First-principles data

## amorphous phase of InGaZnO<sub>4</sub> (270 K/ps quench), O atom (bonded to 1 In, 1 Ga and 2 Zn at 1.90 to 2.17 Å), quenched structure 2, no defects
LAK on r²SCAN geometries results
remark: such values missed their lab check; a learned potential made the glass
quadrupole coupling C_Q of ¹⁷O: 2.65 MHz